PBE+U run on CoF4Li in P2_1/c, No. 14, spins alternating (001) planes finished: net magnetic moment μ = 0.00 μ_B/atom
DFT-PBE run on O4PbRu in Cmmm, No. 65, at 8 GPa finished: net magnetic moment μ = 0.00 μ_B/atom